Simulation summary

Experimentally, AlP (F-43m) has a thermal conductivity of 92 W/(m K) (cubic).
Task: estimate the PBEsol result for B3 AlP.
Answer: directionally averaged lattice thermal conductivity κL at 300 K 85.60 W m-1 K-1 and average κL at 300 K (isotopically pure) 85.60 W m-1 K-1

Q: What does PBEsol give for hexagonal close-packed K?
A: The lowest Γ-point phonon frequency excluding acoustic modes (imaginary reported as negative) is 33.59 cm-1.